amorphous In-Ga-Zn oxide (In:Ga:Zn = 1:4:1), O atom (bonded to 3 Ga at 1.84 to 1.98 Å), defect-free, quenched sample 8
functional: HSE06 on r2SCAN geometries
remark: such values missed their lab check; a learned potential made the glass
quadrupole coupling C_Q of ¹⁷O: 5.72 MHz

a-Ga-Zn-O (cation ratio Ga:Zn = 5:1), O atom (bonded to 3 Ga at 1.85 to 1.90 Å) (the higher in coupling of 2 such), sample 3, generated by quenching, no defect introduced
functional: HSE06 on r2SCAN geometries
remark: such values missed their lab check; a learned potential made the glass
quadrupole coupling C_Q of ¹⁷O: 6.44 MHz

non-crystalline In–Ga–Zn oxide with [In]:[Ga]:[Zn] = 3:2:1, O atom (bonded to 2 Ga and 1 Zn; 2.95 Å from the defect) at interstitial H (charge +1; as a hydroxyl; nearest metals Ga at 2.5 Å, In at 2.6 Å, In at 2.7 Å, In at 2.8 Å and In at 2.8 Å)
functional: LAK on r2SCAN geometries
remark: such values missed their lab check; a learned potential made the glass
quadrupole coupling C_Q of ¹⁷O: 4.79 MHz

a-Ga-Zn-O (cation ratio Ga:Zn = 2:1), O atom (bonded to 3 Ga at 1.88 to 1.91 Å), sample 8, generated by quenching, no defect introduced
functional: HSE06 on r2SCAN geometries
remark: such values missed their lab check; a learned potential made the glass
quadrupole coupling C_Q of ¹⁷O: 5.46 MHz